Calculated properties

According to r²SCAN, oxygen vacancy with incorporated nitrogen near the interface between amorphous HfO2 and the amorphous InGa3Zn2O8 beneath it (0.2 angstroms inside the HfO2 (amorphous) from interface 1) (remark: one site in one model; not checked against measurements) has an E_bind of N (isolated-atom reference, positive = stable against loss of the atom), same charge 0 with and without the atom of 4.04 eV.

According to HSE06, oxygen vacancy with incorporated nitrogen near the interface between amorphous HfO2 and the amorphous InGaZn4O7 beneath it (6.7 angstroms inside the InGaZn4O7 (amorphous) from interface 1) (remark: one site in one model; not checked against measurements) has an E_bind of N (isolated-atom reference, positive = stable against loss of the atom), same charge 0 with and without the atom of 3.91 eV.

According to r²SCAN, oxygen vacancy with incorporated nitrogen near the interface between amorphous HfO2 and the amorphous In3GaZn2O8 beneath it (0.5 angstroms inside the In3GaZn2O8 (amorphous) from interface 1) (remark: one site in one model; not checked against measurements) has an E_bind of N (isolated-atom reference, positive = stable against loss of the atom), same charge +1 with and without the atom of 3.57 eV and an E_bind of N (isolated-atom reference, positive = stable against loss of the atom), same charge 0 with and without the atom of 3.73 eV.

According to HSE06, oxygen vacancy with incorporated nitrogen near the interface between amorphous SiO2 and the amorphous InGaZnO4 beneath it (3.3 angstroms inside the InGaZnO4 (amorphous) from interface 1) (remark: one site in one model; includes a wider rearrangement of the stack; a lower structure may be missing; the passivant doesn't stay bonded at the defect; an unsure charge correction; its depth differs with its charge; not checked against measurements) has an energy required to remove the N atom to a free atom, with the Fermi level at the VBM of amorphous InGaZnO4 of 6.49 eV and an energy gain on capture of a free N atom (positive if bound), Fermi level at the centre of the a-InGaZnO4 gap of 3.87 eV.

According to HISS, oxygen vacancy with incorporated nitrogen near the interface between amorphous Al2O3 and the amorphous InGaZnO4 beneath it (1.5 angstroms inside the InGaZnO4 (amorphous) from interface 1) (remark: one site in one model; a nearby site is lower; a lower state of another sort isn't counted; a lower structure may be missing; not checked against measurements) has an E_bind of N (isolated-atom reference, positive = stable against loss of the atom), same charge +2 with and without the atom of 2.79 eV.

According to HSE06+D3(BJ), a Se vacancy with added N near the interface of amorphous HfO2 on monolayer WSe2 (defect depth 1.6 Å from interface 1, host monolayer WSe2) (remark: one site in one model; not checked against measurements) has an E_bind of N (isolated-atom reference, positive = stable against loss of the atom), same charge 0 with and without the atom of 6.59 eV, an E_bind of N (isolated-atom reference, positive = stable against loss of the atom), same charge -1 with and without the atom of 7.41 eV, a binding energy (positive if bound) relative to a free N atom (Fermi level at the VBM of monolayer WSe2) of 6.59 eV, a binding energy (positive if bound) relative to a free N atom (Fermi level at mid-gap of monolayer WSe2) of 7.16 eV and a binding energy (positive if bound) relative to a free N atom (Fermi level at the CBM of monolayer WSe2) of 7.32 eV.

According to HSE06, an O vacancy with added N near the interface of amorphous Al2O3 on amorphous InGa3Zn2O8 (0.4 Å into the amorphous Al2O3 from interface 2) (remark: one site in one model; includes a wider rearrangement of the stack; a lower structure may be missing; an unsure charge correction; not checked against measurements) has an energy required to remove the N atom to a free atom, with the Fermi level at the VBM of amorphous InGa3Zn2O8 of 7.12 eV and an energy gain on capture of a free N atom (positive if bound), Fermi level at the centre of the a-InGa3Zn2O8 gap of 4.26 eV.

At the HSE06 level, an O vacancy with added N near the interface of orthorhombic Hf0.5Zr0.5O2(100) on amorphous SiO2 (0.7 Å beyond interface 1, inside orthorhombic Hf0.5Zr0.5O2) (remark: one site in one model; includes a wider rearrangement of the stack; its depth differs with its charge; not checked against measurements) shows a binding energy (positive if bound) relative to a free N atom (Fermi level at the VBM of orthorhombic Hf0.5Zr0.5O2) of 6.58 eV.

At the HISS level, oxygen vacancy with incorporated nitrogen near the interface between amorphous Al2O3 and the amorphous In3GaZn2O8 beneath it (2.6 angstroms inside the In3GaZn2O8 (amorphous) from interface 1) (remark: one site in one model; not checked against measurements) shows an E_bind of N (isolated-atom reference, positive = stable against loss of the atom), same charge +1 with and without the atom of 2.25 eV and an E_bind of N (isolated-atom reference, positive = stable against loss of the atom), same charge 0 with and without the atom of 3.40 eV.